transition-state theory on rev-vdW-DF2//r²SCAN+rVV10 (no better than guessing on published processes) run on bare W(110) versus amorphous Si₃N₄ with 4.3 NH₂ and 4.3 NH per nm², initial uptake of HfCl4 after the inhibitor hexafluoroacetylacetone (enol) (100 Pa; a full layer wherever it stays), gas-phase precursor at a pressure of 10 Pa (remark: this method missed its lab check on sticking probabilities; first steps on ideal surfaces, not a film's selectivity; one patch of a glass that a learned potential made; the limits are for a further step that takes 1 s or no time; the slab has a lower form; this approach missed its lab check on selectivity; uptake on W(110) is rough) finished: lower limit of log10 of the uptake rate on W(110) over that on Si3N4 (150 °C) = 14.4, lower limit of log10 of the uptake rate on W(110) over that on Si3N4 (250 °C) = 9.3, lower limit of log10 of the uptake rate on W(110) over that on Si3N4 (350 °C) = 5.9, upper limit of log10 of the uptake rate on W(110) over that on Si3N4 (150 °C) = 18.2, upper limit of log10 of the uptake rate on W(110) over that on Si3N4 (250 °C) = 15.8, upper limit of log10 of the uptake rate on W(110) over that on Si3N4 (350 °C) = 14.2